First-principles data

HSE06 ΔSCF on r2SCAN+rVV10 geometries run on bare (0001) surface of α-Al2O3, surface Al atom (bonded to 3 O, and to O of the adsorbate; 0.4 Å above the adsorbate-free surface's top heavy atom) beside reacted acetylacetone (enol) (split into C5H7O2 (on Al) and H (on O)), 0.73 nm⁻² coverage (remark: other products may be lower) finished: core-level Al 2p3/2 binding-energy shift (relative to the substrate's own line) = -0.03 eV